Nb6NiRu [I4/mmm] was studied in r²SCAN, where its interband ε2 (0.5 eV) equals 102, its interband ε2 (0.75 eV) equals 94, its interband ε2 (1 eV) equals 69, its interband ε2 (1.25 eV) equals 59, its interband ε2 (1.5 eV) equals 50 and its interband ε2 (2 eV) equals 32.

Ca2Pd2Cu [Immm] was studied in r²SCAN, where its interband ε2 (0.5 eV) equals 34, its interband ε2 (0.75 eV) equals 35, its interband ε2 (1 eV) equals 23, its interband ε2 (1.25 eV) equals 13, its interband ε2 (1.5 eV) equals 12 and its interband ε2 (2 eV) equals 10.

Within HSE06, KNaSmNbO5 [P4/nmm] (remark: 4f levels left out) is found to have a calculated band gap of 4.96 eV.

Within HSE06, Ba2In5As5 [Pnma] is found to have a calculated least direct gap of 0.60 eV and a calculated band gap with spin-orbit coupling of 0.60 eV.

NdRu4B4 [I41/acd] was studied in r²SCAN, where its permittivity at 633 nm (ε1) equals 5.3 and its permittivity at 633 nm (ε2) equals 29.

Mg4Co7P6 [Im-3m] was studied in r²SCAN, where its electrons per atom (filled shells, Co 3d) equals 8.1, its band centre from the Fermi level (filled shells, Co 3d) equals -1.98 eV, its electrons per atom (filled shells, P 3p) equals 4.0 and its band centre from the Fermi level (filled shells, P 3p) equals -4.90 eV.

PbCu(SO4)(OH)2 [P2_1/m] was studied in r2SCAN+rVV10, where its elastic constant (C46) equals 0.0 GPa.

Fr2KRhF6 [Fm-3m] was studied in r²SCAN, where its electron density of states mass equals 7.2 m_e, its effective density of conduction states at 300 K equals 4.9e+20 per cm³, its distance to the next conduction band equals 0.05 eV and its distance to the next valence band equals 0.00 eV.

Na6O(PO4)Cl [F-43m] was studied in r²SCAN, where its electrons per atom (filled shells, P 3p) equals 1.1, its band centre from the valence band top (filled shells, P 3p) equals -5.71 eV, its electrons per atom (filled shells, O 2p) equals 5.2, its band centre from the valence band top (filled shells, O 2p) equals -2.66 eV, its electrons per atom (filled shells, Cl 3p) equals 5.7 and its band centre from the valence band top (filled shells, Cl 3p) equals -2.63 eV.

La2Sc2Bi2P [I4/mmm] was studied in r2SCAN+rVV10, where its bulk modulus equals 64 GPa.

Ca6Mg2Ir [Fm-3m] was studied in r²SCAN, where its bulk modulus equals 23 GPa.

Cd2NpMoO8 [Cmmm] was studied in r2SCAN+U, where its nearest neighbours (Mo–O) equals 1.85 Å, its nearest neighbours (Np–O) equals 1.91 Å and its nearest neighbours (Cd–O) equals 2.22 Å.

Within r2SCAN+U, Cu3(TeO3)Cl3 [P-1] is found to have an electrons per atom (filled shells, Cu 3d) of 9.4, a band centre from the valence band top (filled shells, Cu 3d) of -3.24 eV, an electrons per atom (filled shells, O 2p) of 5.1, a band centre from the valence band top (filled shells, O 2p) of -4.25 eV, an electrons per atom (filled shells, Te 5s) of 1.4 and a band centre from the valence band top (filled shells, Te 5s) of -9.41 eV.

PtAg3 [Pm-3m] was studied in r²SCAN, where its shear modulus equals 35.9 GPa, its Young's modulus equals 99.0 GPa, its Poisson ratio equals 0.38, its density equals 13 g/cm³, its hydrostatic bulk modulus equals 137 GPa and its universal anisotropy index equals 1.2.

Within r²SCAN, Mg4In3 [Immm] is found to have a bulk modulus of 46 GPa.

CaAu2Sb [Pmmm] was studied in r²SCAN, where its resistivity times mean free path along worst axis equals 44.1 ×10⁻¹⁶ Ω m².

Within r2SCAN+rVV10, Ag3Sn2GeTe6 [C2/m] is found to have a nearest neighbours (Ag–Te) of 2.94 Å, a nearest neighbours (Ge–Te) of 2.95 Å and a nearest neighbours (Sn–Te) of 2.99 Å.

Within r²SCAN, Sc3MgZn8 [R3m] is found to have a volume of 16.4 Å³/atom.

InGa2NpCl6 [R3] was studied in HSE06, where its calculated band gap equals 3.32 eV.

Ba3Y2UO9 [P-3m1] was studied in r²SCAN, where its electron density of states mass equals 31 m_e, its effective density of conduction states at 300 K equals 4.4e+21 per cm³, its distance to the next conduction band equals 0.77 eV, its hole mass equals 1.8 m_e, its hole density of states mass equals 5.7 m_e and its effective density of valence states at 300 K equals 3.4e+20 per cm³.

Within HSE06, CaY2O4 [Fd-3m] is found to have a calculated band gap of 5.80 eV.

strontium molybdenum trioxide (SrMoO3) [P2_1/m] was studied in r2SCAN+U, where its formation energy equals -2.63 eV/atom. When SrMoO3 (Pm-3m) is measured, the formation enthalpy is -295.6 kcal/mol, or -2.564 eV/atom (298 K).

Within r²SCAN, Sr2CoCuN [P4/mmm] is found to have a volume of 20.4 Å³/atom.

Within r²SCAN, RbMgInO3 [Cmcm] is found to have a calculated least direct gap of 2.58 eV.